Simulation summary

Formula & Symmetry & System & Method & Remark & Result \\
\hline
4H-SiC & - & Te_C, 4H polytype, quasi-cubic (k) C site, neutral, 1e20 defects/cm³, averaged over directions & PBEsol (partly with r2SCAN force constants) + T-matrix and Boltzmann transport & the same calculation in r2SCAN missed its lab check; from a small supercell, whose images affect the defect strongly & κ_L (300 K, defect mass perturbation only) 144 W m-1 K-1; LTC at 300 K with the defect modelled solely by changes in interatomic force constants 214 W m-1 K-1 \\
wurtzite AlN & P63mc & V on Al's site, charge +2, no free-carrier scattering, 1e20 defects/cm³ & HSE06 (partly with r2SCAN force constants) + T-matrix and Boltzmann transport & the same calculation in r2SCAN missed its lab check on dopants that give free carriers; the defect's scattering is probably a little low & 300 K lattice thermal conductivity k_⊥c 218 W m-1 K-1; lattice thermal conductivity along the c axis at 300 K 199 W m-1 K-1 \\
wurtzite GaN & P63mc & Be on Ga's site, charge -1, no free-carrier scattering, averaged over directions & r2SCAN + T-matrix and Boltzmann transport & this method missed its lab check on dopants that give free carriers; the defect's scattering is probably a little low & lattice heat conductivity for 1 × 10¹⁷ defects per cubic centimetre at 300 K 240 W m-1 K-1; κ_L at 300 K with 1 × 10¹⁸ defects/cm³ 238 W m-1 K-1; lattice thermal conductivity at 300 K for a defect concentration of 1 × 10¹⁹ cm⁻³ 223 W m-1 K-1; κ_latt(300 K) at a defect concentration of 1×10²⁰ cm⁻³ 159 W m-1 K-1; lattice thermal conductivity (LTC) with 1 × 10^21 defects/cm^3 at T = 300 K 70.8 W m-1 K-1 \\
zinc-blende Ge₀.₅Si₀.₅ & - & Ni_Ge, ordered model, neutral, 1e20 defects/cm³ & r2SCAN + T-matrix and Boltzmann transport & this method missed its lab check; rough, as its electronic state depends on the k-points; the real, disordered material conducts heat much less well & lattice thermal conductivity at 300 K with a boundary scattering length of 20 nm 7.15 W m-1 K-1; lattice thermal conductivity at 300 K with a boundary scattering length of 100 nm 13.1 W m-1 K-1; lattice thermal conductivity at 300 K with a boundary scattering length of 1000 nm 18.1 W m-1 K-1 \\
β-Si3N4 & P63/m & Zn on Si's site, charge -2, no free-carrier scattering, 1e20 defects/cm³, averaged over directions & PBEsol (partly with r2SCAN force constants) + T-matrix and Boltzmann transport & the same calculation in r2SCAN missed its lab check on dopants that give free carriers; the defect's scattering is probably a little low; may not be converged in the phonon mesh; this method makes the pure crystal's conductivity far too high & LTC at 300 K with the defect modelled solely by changes in interatomic force constants 85.5 W m-1 K-1 \\
alpha-Al₂O₃ & R3̄c & Ga_Al, neutral, 1e20 defects/cm³, averaged over directions & r2SCAN + T-matrix and Boltzmann transport & this method missed its lab check & κ_L (300 K, defect mass perturbation only) 34.4 W m-1 K-1; LTC at 300 K with the defect modelled solely by changes in interatomic force constants 39.0 W m-1 K-1 \\
C & Fd-3m & Co on C's site, charge +1, no free-carrier scattering & HSE06 (partly with r2SCAN force constants) + T-matrix and Boltzmann transport & the same calculation in r2SCAN missed its lab check on dopants that give free carriers; rough, as it's largely extrapolated to long waves; from a small supercell, whose images affect the defect strongly & lattice thermal conductivity (LTC) with 1 × 10^21 defects/cm^3 at T = 300 K 211 W m-1 K-1 \\
diamond-cubic Ge & Fd-3m & interstitial Au, charge +1, no free-carrier scattering, 1e20 defects/cm³ & r2SCAN + T-matrix and Boltzmann transport & this method missed its lab check on dopants that give free carriers; rough, as an atom is too loosely held to be harmonic & lattice thermal conductivity κ_L at 300 K with the defect modeled as a massless force-constant perturbation 33.3 W m-1 K-1 \\
zinc-blende GaAs & F-43m & S on As's site, charge +1, no free-carrier scattering & HSE06 (partly with r2SCAN force constants) + T-matrix and Boltzmann transport & the same calculation in r2SCAN missed its lab check on dopants that give free carriers; the defect's scattering is probably a little low & lattice heat conductivity for 1 × 10¹⁷ defects per cubic centimetre at 300 K 46.2 W m-1 K-1; κ_L at 300 K with 1 × 10¹⁸ defects/cm³ 46.1 W m-1 K-1; lattice thermal conductivity at 300 K for a defect concentration of 1 × 10¹⁹ cm⁻³ 45.3 W m-1 K-1; κ_latt(300 K) at a defect concentration of 1×10²⁰ cm⁻³ 39.1 W m-1 K-1; lattice thermal conductivity (LTC) with 1 × 10^21 defects/cm^3 at T = 300 K 22.1 W m-1 K-1 \\
bixbyite In2O3 & Ia-3 & Al on In's site, S6-symmetric In site, neutral & HSE06 (partly with r2SCAN force constants) + T-matrix and Boltzmann transport & the same calculation in r2SCAN missed its lab check & lattice heat conductivity for 1 × 10¹⁷ defects per cubic centimetre at 300 K 12.8 W m-1 K-1; κ_L at 300 K with 1 × 10¹⁸ defects/cm³ 12.7 W m-1 K-1; lattice thermal conductivity at 300 K for a defect concentration of 1 × 10¹⁹ cm⁻³ 12.7 W m-1 K-1; κ_latt(300 K) at a defect concentration of 1×10²⁰ cm⁻³ 12.1 W m-1 K-1; lattice thermal conductivity (LTC) with 1 × 10^21 defects/cm^3 at T = 300 K 9.30 W m-1 K-1 \\
ZnSe & - & Sn_Zn, charge +2, no free-carrier scattering & PBEsol (partly with r2SCAN force constants) + T-matrix and Boltzmann transport & the same calculation in r2SCAN missed its lab check on dopants that give free carriers; the defect's scattering is probably a little low; the change in the bonds probably reaches beyond the atoms calculated & lattice heat conductivity for 1 × 10¹⁷ defects per cubic centimetre at 300 K 18.1 W m-1 K-1; κ_L at 300 K with 1 × 10¹⁸ defects/cm³ 18.1 W m-1 K-1; lattice thermal conductivity at 300 K for a defect concentration of 1 × 10¹⁹ cm⁻³ 17.7 W m-1 K-1; κ_latt(300 K) at a defect concentration of 1×10²⁰ cm⁻³ 14.8 W m-1 K-1; lattice thermal conductivity (LTC) with 1 × 10^21 defects/cm^3 at T = 300 K 7.75 W m-1 K-1 \\
InAs & - & B_As, charge -2, no free-carrier scattering, 1e20 defects/cm³ & HSE06 (partly with r2SCAN force constants) + T-matrix and Boltzmann transport & the same calculation in r2SCAN missed its lab check on dopants that give free carriers; the defect's scattering is probably a little low & LTC at 300 K with the defect modelled solely by changes in interatomic force constants 21.5 W m-1 K-1 \\